Simulation summary

With HSE06+D3, we obtain for Ag4Bi3SbO4S4 (I4mm) (remark: doubtful: the cell and its end members may not have kept one structure) a formation energy referenced to the P4/nmm phases of AgBiOS and AgSbOS of -8.187 meV atom⁻¹.
With DFT-HSE06, we obtain for In8MgSe7 (No. 8) (close pair) a calculated widest DOS gap near the Fermi level E_F of 0.254 eV and a calculated HOMO-LUMO energy gap ΔE_HL of 0.000 eV.
Calculations on ZrNiSi2 (No. 63) with HISS yield an electronic DOS in a window of about ±0.2 eV centered on the Fermi energy of 0.157 states/eV per atom.
Calculations on a substitutional Ni impurity at the In site in K2NaInBr4 (No. 10) (1 in 4) with PET-OMat-S (machine-learned potential) yield a ΔE_sub of 2.39 eV.
With PET-OMAD-S (machine-learned potential), we obtain for a neutral Ta monovacancy in TaW4N5 (No. 187) (40-atom cell, from the pure elements) an E_form of 0.19 eV.
With DFT-HSE06, we obtain for Sn substituting for Ti (site 1 of 2) in La2Ti2SiO9 (C2/m) (1 in 4) a ΔE_sub of 5.37 eV.
Calculations on a substitutional Ca impurity at the Sr site (site 2 of 2) in Sr2CuSi (No. 160) (1 in 26) with DFT-r2SCAN yield an electronic DOS in a window of about ±0.4 eV centered on the Fermi energy of 0.590 states/eV per atom.
With DFT-r2SCAN, we obtain for Cd substituting for Al in Ti2Al (I4/mmm) (1 in 9) a ΔE_sub of 0.92 eV.
Calculations on the (110) surface of LaYInGa (P4mm) (7.8 Å film) with optPBE-vdW yield an E_vac − E_F of 3.63 eV.
With DFT-PBEsol, we obtain for Ta3WMo8 (No. 71) a cell volume per atom of 15.9 Å³ per atom.
Calculations on a neutral Cu monovacancy in Co7Cu (No. 225) (32-atom cell) with DFT-r2SCAN yield an electronic DOS in a window of about ±0.4 eV centered on the Fermi energy of 0.878 states/eV per atom, a spin polarization around the Fermi energy of -71.63 % and a largest local magnetic moment (spin contribution) of 1.974 Bohr magnetons.
With DFT-r2SCAN, we obtain for a neutral Nb antisite on the Ta site in TaNb2Mn3 (No. 123) (24-atom cell, from the pure elements) an E_form of 0.29 eV.
Calculations on V12Co3Pd (No. 202) with DFT-PBEsol yield a cell volume per atom of 12.4 Å³ per atom.
Calculations on neutral interstitial O in BeO (No. 176) (36-atom cell, Be-rich) with DFT-PBEsol yield an E_form of 7.67 eV.
With r2SCAN0, we obtain for S substituting for Cl in Fr2SiCl6 (Fm-3m) (1 in 24) a calculated HOMO-LUMO energy gap ΔE_HL of 2.971 eV, a total spin moment m_s of the cell of 1 Bohr magnetons and a largest local magnetic moment (spin contribution) of 0.532 Bohr magnetons.
With DFT-r2SCAN, we obtain for a neutral Ru antisite on the Ir site in Ru3Ir2Cu2Al3 (No. 2) (30-atom cell) an electronic DOS in a window of about ±0.4 eV centered on the Fermi energy of 0.871 states/eV per atom.
Calculations on the (010) surface of Ru2PtAl3 (Cmmm) (12.6 Å film) with DFT (LDA) yield a calculated electronic band gap of 0.00 eV.
With optPBE-vdW, we obtain for a substitutional Fe impurity at the Mo site (next to 4 Mo and 4 W) in WMo3 (No. 225) (16.7% Fe) (remark: doubtful: the moment doesn't fit the electron count, so bands are partly filled on this k-mesh) a total spin moment m_s of the cell of 1.808 Bohr magnetons and a largest local magnetic moment (spin contribution) of 1.935 Bohr magnetons.
With DSH, we obtain for RbMg4Sb3 (R-3m) a calculated widest DOS gap near the Fermi level E_F of 1.573 eV and a calculated HOMO-LUMO energy gap ΔE_HL of 1.573 eV.
Calculations on PtNi4Cu4 (I4/mmm) with DFT-r2SCAN yield an elastic stiffness coefficient c44 of 116.1 GPa, a Poisson's ratio ν_H in the Hill approximation of 0.337, a longitudinal wave velocity of the polycrystalline aggregate of 5.231 km/s, an isotropic aggregate V_S of 2.593 km/s and a Debye characteristic temperature from elastic data of 384.8 K.
With DFT-PBEsol, we obtain for a substitutional Sn impurity at the Tl site in PdTl2F6 (No. 225) (1 in 8) a total spin moment m_s of the cell of 1 Bohr magnetons and a largest local magnetic moment (spin contribution) of 0.563 Bohr magnetons.
With r2SCAN+SOC, we obtain for a neutral Pt monovacancy (9-fold site) in ThPtAl (No. 157) (54-atom cell) an electronic DOS in a window of about ±0.4 eV centered on the Fermi energy of 0.471 states/eV per atom.
Calculations on a neutral As antisite on the In site in InAl3As4 (No. 24) (32-atom cell) with DFT-r2SCAN yield an avg. 1NN radial relaxation around the defect (+ outward, − inward) of 0.007 Å and a maximum host-atom displacement of 0.025 Å.
Calculations on the (001) surface of Sr2SiO4 (Fddd) (6.4 Å film) with DFT-PBEsol yield a γ_surf of 0.73 J m⁻².
Calculations on N substituting for C in MgHf2C (R-3m) (1 in 13) with DFT-r2SCAN yield a lattice constant a of 3.272 Å, a c-axis length of 23.26 Å, an avg. dopant–NN distance (6 neighbors) of 2.247 Å and a volumetric strain based on volume per atom of -0.367 %.
Calculations on Ag6InSb (No. 123) with DFT-HSE06 yield an electronic DOS in a window of about ±0.4 eV centered on the Fermi energy of 0.234 states/eV per atom.
Calculations on the YS2 (010) surface (No. 12) (6.4 Å film) with DFT-r2SCAN yield a calculated smallest direct gap of 1.952 eV.
With DFT-r2SCAN, we obtain for neutral O at an interstitial site in BaPtSnGe2 (No. 107) (25-atom cell) an electronic DOS in a window of about ±0.4 eV centered on the Fermi energy of 0.338 states/eV per atom.
With vdW-DF2, we obtain for the Ti2N (10-11) surface (No. 162) (6.5 Å film) an electronic DOS in a window of about ±0.2 eV centered on the Fermi energy of 0.967 states/eV per atom.
With r2SCAN+SOC, we obtain for the CaY2As2 (100) surface (No. 127) (11.6 Å film) an E_vac − E_F of 3.56 eV.
Calculations on the IrRh2Pt (110) surface (No. 123) (5.7 Å film) with TM yield an electronic DOS in a window of about ±0.2 eV centered on the Fermi energy of 1.443 states/eV per atom.
With DFT-PBEsol, we obtain for HfZrNb4Mo2B8 (No. 10) a cell volume per atom of 12.1 Å³ per atom.